When YLaTe2F2 [No. 10] is calculated with DFT (PBEsol), the bulk modulus is 55 GPa.
When In4P2AsSb [No. 82] is calculated with PET-OMAD-S (machine-learned potential), the bulk modulus is 53 GPa.
We ran DFT (PBEsol) on Al3Rh2Mn [No. 123] and found that its bulk modulus is 186 GPa.
When Pt2Hf3 [No. 164] is calculated with PET-MAD-S 1.6 (machine-learned potential), the bulk modulus is 139 GPa.
We ran PET-MAD-S 1.6 (machine-learned potential) on Ta3MoC4 [Pmmm] and found that its bulk modulus is 269 GPa.
We ran HSE06 hybrid DFT on Zn5Ti [No. 65] and found that its bulk modulus is 93 GPa.
We ran BLYP on Bi2Ca2SrBaO [No. 107] and found that its bulk modulus is 31 GPa.
When Pb3ZnSeTe3 [Pm] is calculated with MACE-MPA-0 (machine-learned potential), the bulk modulus is 29 GPa.